r2SCANh run on CsAgCoF6 in C2/c finished: largest atomic moment = 3.10 μB, magnetisation = 0.00 T, lead of parallel spins over the best other order = -29 meV per magnetic atom
r2SCAN+rVV10 run on MnSb4Se7 in C2/m finished: largest atomic moment = 4.31 μB, magnetisation = 0.00 T, lead of parallel spins over the best other order = -18 meV per magnetic atom
r2SCAN run on tetragonal Gd-Ga-Al compound GdGaAl3 in I4mm finished: largest atomic moment = 7.19 μB, magnetisation = 0.00 T, size of the spin polarisation at Fermi level = 0.0 %, lead of parallel spins over the best other order = -25 meV per magnetic atom
PBE run on cubic NpB6 (neptunium hexaboride) in Pm-3m finished: largest atomic moment = 3.69 μB, magnetisation = 0.00 T, size of the spin polarisation at Fermi level = 0.0 %, lead of parallel spins over the best other order = -177 meV per magnetic atom
r2SCAN+rVV10 run on RbRu3O6 in P-1 finished: largest atomic moment = 0.33 μB, magnetisation = 0.00 T
r2SCAN+U run on orthorhombic potassium nickel oxide K2NiO3 in Cmcm finished: largest atomic moment = 1.86 μB, magnetisation = 0.00 T, lead of parallel spins over the best other order = -184 meV per magnetic atom
r2SCAN+U+rVV10 run on monoclinic calcium iron chloride CaFe2Cl6 in C2/m (remark: the magnetic order is undecided) finished: largest atomic moment = 3.62 μB, magnetisation = 0.00 T, lead of parallel spins over the best other order = 0.0 meV per magnetic atom
r2SCAN+U run on monoclinic lithium nickel vanadium fluoride LiNiVF7 in C2 finished: largest atomic moment = 1.74 μB, magnetisation = 0.00 T, lead of parallel spins over the best other order = -5.6 meV per magnetic atom
PBE run on hexagonal Eu-Ni compound EuNi5 in P6/mmm finished: largest atomic moment = 6.51 μB, magnetisation = 0.62 T, size of the spin polarisation at Fermi level = 83 %
r2SCAN+U+rVV10 run on orthorhombic V2O3F in Cmcm finished: largest atomic moment = 1.46 μB, magnetisation = 0.55 T, lead of parallel spins over the best other order = 2 meV per magnetic atom
r2SCAN run on orthorhombic Th-Fe-Al compound ThFe2Al3 in Cmmm finished: largest atomic moment = 2.43 μB, magnetisation = 0.00 T, size of the spin polarisation at Fermi level = 0.0 %, lead of parallel spins over the best other order = -19 meV per magnetic atom
r2SCAN+U run on AgVF7 in Cccm finished: largest atomic moment = 0.40 μB, magnetisation = 0.00 T, lead of parallel spins over the best other order = -41 meV per magnetic atom
r2SCAN run on tetragonal aluminum ruthenium oxide AlRuO4 in I4_1md finished: largest atomic moment = 1.41 μB, magnetisation = 0.00 T, lead of parallel spins over the best other order = -222 meV per magnetic atom
r2SCAN run on tetragonal titanium vanadium nitride TiVN2 in I4_1/amd finished: largest atomic moment = 1.46 μB, magnetisation = 0.00 T, size of the spin polarisation at Fermi level = 0.0 %, lead of parallel spins over the best other order = -176 meV per magnetic atom
r2SCAN run on orthorhombic manganese iron germanide MnFe2Ge2 in Pmma finished: largest atomic moment = 3.51 μB, magnetisation = 0.00 T, size of the spin polarisation at Fermi level = 0.0 %, lead of parallel spins over the best other order = -27.6 meV per magnetic atom
r2SCAN run on tetragonal europium gadolinium nitride EuGdN2 in P4/mmm finished: largest atomic moment = 6.93 μB, magnetisation = 2.42 T, size of the spin polarisation at Fermi level = 100 %, lead of parallel spins over the best other order = 16 meV per magnetic atom